{"formula": "AlTeI", "sg": "C2/m", "xc": "r2SCAN+rVV10 shifted to the HSE06 gap", "n(0)": 2.31, "ion-clamped dielectric constant": 5.34, "refractive index at 589 nm": 2.45, "double refraction at long wavelengths": 0.108, "birefringence Δn at 589 nm": 0.133, "E_onset (direct absorption, α = 1/μm) [eV]": 2.78}
{"formula": "K3Sr(CO3)(PO4)", "sg": "P21/m", "xc": "r2SCAN shifted to the HSE06 gap", "n(0)": 1.54, "ion-clamped dielectric constant": 2.38, "refractive index at 589 nm": 1.56, "double refraction at long wavelengths": 0.059, "birefringence Δn at 589 nm": 0.062, "Abbe number (ν_d)": 71}
{"formula": "Pb3Ti2O7", "sg": "I4/mmm", "xc": "r2SCAN shifted to the HSE06 gap", "n(0)": 2.58, "ion-clamped dielectric constant": 6.67, "refractive index at 589 nm": 2.72, "double refraction at long wavelengths": 0.013, "birefringence Δn at 589 nm": 0.031, "Abbe number (ν_d)": 15}
{"formula": "trigonal ZnCdSr2O2S2", "sg": "P3m1, no. 156", "xc": "r2SCAN shifted to the HSE06 gap", "n(0)": 2.08, "ion-clamped dielectric constant": 4.33, "refractive index at 589 nm": 2.16, "double refraction at long wavelengths": 0.090, "birefringence Δn at 589 nm": 0.109, "Abbe number (ν_d)": 18}
{"formula": "orthorhombic MgSr4Si2N6", "sg": "Fddd, no. 70", "xc": "r2SCAN shifted to the HSE06 gap", "n(0)": 2.14, "ion-clamped dielectric constant": 4.58, "refractive index at 589 nm": 2.22, "double refraction at long wavelengths": 0.014, "birefringence Δn at 589 nm": 0.022, "Abbe number (ν_d)": 18}
{"formula": "monoclinic Np2ScK3Te6", "sg": "C2/m, no. 12", "xc": "r2SCAN+rVV10 shifted to the HSE06 gap", "n(0)": 2.59, "ion-clamped dielectric constant": 6.69, "refractive index at 589 nm": 3.23, "double refraction at long wavelengths": 0.363, "birefringence Δn at 589 nm": 1.085, "E_onset (direct absorption, α = 1/μm) [eV]": 1.84}
{"formula": "monoclinic Bi2YLi3S6", "sg": "C2/m, no. 12", "xc": "r2SCAN shifted to the HSE06 gap", "n(0)": 2.79, "ion-clamped dielectric constant": 7.76, "refractive index at 589 nm": 3.05, "double refraction at long wavelengths": 0.143, "birefringence Δn at 589 nm": 0.196, "Abbe number (ν_d)": 8.5}
{"formula": "Rb2CaMnBr6", "sg": "R-3", "xc": "r2SCAN+U+rVV10 shifted to the HSE06 gap", "n(0)": 1.77, "ion-clamped dielectric constant": 3.14, "refractive index at 589 nm": 1.81, "double refraction at long wavelengths": 0.010, "birefringence Δn at 589 nm": 0.010, "Abbe number (ν_d)": 33}
{"formula": "triclinic Co2Nd5O12", "sg": "P1, no. 1", "xc": "r2SCAN+U shifted to the HSE06 gap", "n(0)": 2.40, "ion-clamped dielectric constant": 5.74, "refractive index at 589 nm": 2.78, "double refraction at long wavelengths": 0.238, "birefringence Δn at 589 nm": 0.906, "E_onset (direct absorption, α = 1/μm) [eV]": 1.86}
{"formula": "monoclinic InKSe2", "sg": "C2/c, no. 15", "xc": "r2SCAN+rVV10 shifted to the HSE06 gap", "n(0)": 2.22, "ion-clamped dielectric constant": 4.94, "refractive index at 589 nm": 2.38, "double refraction at long wavelengths": 0.042, "birefringence Δn at 589 nm": 0.077, "E_onset (direct absorption, α = 1/μm) [eV]": 2.58}
{"formula": "rhombohedral K2PbSe2O6", "sg": "R-3m, no. 166", "xc": "r2SCAN shifted to the HSE06 gap", "n(0)": 1.84, "ion-clamped dielectric constant": 3.37, "refractive index at 589 nm": 1.88, "double refraction at long wavelengths": 0.123, "birefringence Δn at 589 nm": 0.134, "Abbe number (ν_d)": 29}
{"formula": "hexagonal MgBaGe", "sg": "P63/mmc, no. 194", "xc": "r2SCAN shifted to the HSE06 gap + spin-orbit coupling", "n(0)": 4.31, "ion-clamped dielectric constant": 18.6, "refractive index at 589 nm": 3.24, "double refraction at long wavelengths": 0.096, "birefringence Δn at 589 nm": 0.345, "E_onset (direct absorption, α = 1/μm) [eV]": 0.45}
{"formula": "tetragonal VLi2RbSe4", "sg": "I-42m, no. 121", "xc": "r2SCAN+rVV10 shifted to the HSE06 gap", "n(0)": 2.47, "ion-clamped dielectric constant": 6.12, "refractive index at 589 nm": 3.18, "double refraction at long wavelengths": 0.040, "birefringence Δn at 589 nm": 0.017, "E_onset (direct absorption, α = 1/μm) [eV]": 1.85}
{"formula": "monoclinic ZrFeCl6", "sg": "C2/c, no. 15", "xc": "r2SCAN+U+rVV10 shifted to the HSE06 gap", "n(0)": 1.93, "ion-clamped dielectric constant": 3.74, "refractive index at 589 nm": 2.00, "double refraction at long wavelengths": 0.043, "birefringence Δn at 589 nm": 0.052, "Abbe number (ν_d)": 20}
{"formula": "monoclinic AuCs4HCl2", "sg": "P2/m, no. 10", "xc": "r2SCAN+rVV10 shifted to the HSE06 gap", "n(0)": 1.73, "ion-clamped dielectric constant": 3.00, "refractive index at 589 nm": 1.79, "double refraction at long wavelengths": 0.006, "birefringence Δn at 589 nm": 0.010, "Abbe number (ν_d)": 18}
{"formula": "monoclinic GaKP2S7", "sg": "C2, no. 5", "xc": "r2SCAN shifted to the HSE06 gap", "n(0)": 2.24, "ion-clamped dielectric constant": 5.00, "refractive index at 589 nm": 2.35, "double refraction at long wavelengths": 0.142, "birefringence Δn at 589 nm": 0.184, "Abbe number (ν_d)": 14}
{"formula": "monoclinic InBr2Cl", "sg": "Cm, no. 8", "xc": "r2SCAN+rVV10 shifted to the HSE06 gap", "n(0)": 1.95, "ion-clamped dielectric constant": 3.78, "refractive index at 589 nm": 2.00, "double refraction at long wavelengths": 0.037, "birefringence Δn at 589 nm": 0.042, "Abbe number (ν_d)": 23}
{"formula": "AuU(PO4)2", "sg": "C2/m", "xc": "r2SCAN+U shifted to the HSE06 gap", "n(0)": 1.78, "ion-clamped dielectric constant": 3.16, "refractive index at 589 nm": 1.87, "double refraction at long wavelengths": 0.086, "birefringence Δn at 589 nm": 0.160, "E_onset (direct absorption, α = 1/μm) [eV]": 2.62}
{"formula": "orthorhombic Rb2H2Cl3F", "sg": "Fmm2, no. 42", "xc": "r2SCAN shifted to the HSE06 gap", "n(0)": 1.54, "ion-clamped dielectric constant": 2.39, "refractive index at 589 nm": 1.56, "double refraction at long wavelengths": 0.104, "birefringence Δn at 589 nm": 0.111, "Abbe number (ν_d)": 51}
{"formula": "monoclinic Re2RbCs3O8", "sg": "C2/m, no. 12", "xc": "r2SCAN shifted to the HSE06 gap", "n(0)": 1.78, "ion-clamped dielectric constant": 3.15, "refractive index at 589 nm": 1.85, "double refraction at long wavelengths": 0.096, "birefringence Δn at 589 nm": 0.138, "E_onset (direct absorption, α = 1/μm) [eV]": 2.27}
{"formula": "KTl2TaSe4", "sg": "I-42m", "xc": "r2SCAN shifted to the HSE06 gap + spin-orbit coupling", "n(0)": 2.58, "ion-clamped dielectric constant": 6.65, "refractive index at 589 nm": 2.85, "double refraction at long wavelengths": 0.219, "birefringence Δn at 589 nm": 0.302, "E_onset (direct absorption, α = 1/μm) [eV]": 2.77}
{"formula": "tetragonal MgLiRbPo2", "sg": "I-4m2, no. 119", "xc": "r2SCAN shifted to the HSE06 gap + spin-orbit coupling", "n(0)": 2.46, "ion-clamped dielectric constant": 6.04, "refractive index at 589 nm": 2.74, "double refraction at long wavelengths": 0.021, "birefringence Δn at 589 nm": 0.010, "E_onset (direct absorption, α = 1/μm) [eV]": 1.55}
{"formula": "BaGa2Sb2O7", "sg": "R32", "xc": "r2SCAN shifted to the HSE06 gap", "n(0)": 1.84, "ion-clamped dielectric constant": 3.38, "refractive index at 589 nm": 1.88, "double refraction at long wavelengths": 0.078, "birefringence Δn at 589 nm": 0.093, "Abbe number (ν_d)": 26}
{"formula": "orthorhombic NpPm2N4", "sg": "Pbam, no. 55", "xc": "r2SCAN shifted to the HSE06 gap", "n(0)": 2.75, "ion-clamped dielectric constant": 7.56, "refractive index at 589 nm": 2.94, "double refraction at long wavelengths": 0.048, "birefringence Δn at 589 nm": 0.036, "E_onset (direct absorption, α = 1/μm) [eV]": 2.79}